r²SCAN+rVV10 predicts that a free-standing (201) film of 8 cation layers cut from antipolar orthorhombic (Pbca) HfO2 (indexed on a 10.0 × 5.2 × 5.0 Å cell, bare) (remark: not checked against measurements) has an avg. cation Bader charge, cation layer no. 1 from surface, avg. of both faces of 2.58 e, an avg. cation Bader charge, cation layer no. 2 from surface, avg. of both faces of 2.65 e, an avg. cation Bader charge, cation layer no. 3 from surface, avg. of both faces of 2.66 e and an avg. cation Bader charge, cation layer no. 4 from surface, avg. of both faces of 2.66 e. r²SCAN+rVV10 gives an isolated slab with 8 metal-atom layers built from bulk P42/nmc Hf0.5Zr0.5O2 in the (112) orientation (hkl for a 3.6 × 3.6 × 5.2 Å cell, Hf/Zr planes alternating, +3 O (peroxide) per face per 37 Å²) (remark: not checked against measurements; it may have no barrier to the lower form; only metastable) an average Bader charge per cation in cation layer 1 from the higher-E_vac surface of 2.63 e, an average Bader charge per cation in cation layer 2 from the higher-E_vac surface of 2.64 e, an average Bader charge per cation in cation layer 3 from the higher-E_vac surface of 2.70 e, an average Bader charge per cation in cation layer 4 from the higher-E_vac surface of 2.67 e, an average Bader charge per cation in cation layer 5 from the higher-E_vac surface of 2.67 e and an average Bader charge per cation in cation layer 6 from the higher-E_vac surface of 2.70 e. r²SCAN+rVV10 predicts that a free-standing (100) film of 2 cation layers cut from polar orthorhombic (Pca21) ZrO2 (polar axis c, with 2 × (O replaced by 2 F) on each face per 26 Å² cell) (remark: not checked against measurements) has an avg. cation Bader charge, cation layer no. 1 from surface, avg. of both faces of 2.77 e.